Calculated properties

D022 niobium trialuminide, +1% uniaxial strain along [110] by PET-MAD-S 1.6 (machine-learned potential) (remark: without LO-TO splitting) => highest zone-center phonon 349 cm⁻¹
tetragonal Al2InP2As (space group I-4m2, tetragonal) by PBEsol (remark: without LO-TO splitting) => highest zone-center phonon 418 cm⁻¹
tetragonal TiSi2C3 (space group I-4m2, tetragonal) by PBEsol (remark: without LO-TO splitting) => highest zone-center phonon 822 cm⁻¹
tetragonal ZrSiO (space group P4/nmm, tetragonal) by PET-OMAD-S (machine-learned potential) (remark: without LO-TO splitting) => highest zone-center phonon 523 cm⁻¹